Computed values

1. YScN2 (R-3m, No. 166): r2SCAN shifted to the HSE06 gap zero-frequency electronic refractive index 2.93, ion-clamped dielectric constant 8.58, real part of the complex refractive index at 589 nm 3.37, optical anisotropy Δn in the long-wavelength limit 0.020, birefringence at a wavelength of 589 nm 0.026, photon energy at which the direct absorption coefficient reaches 1 μm⁻¹ 1.71 eV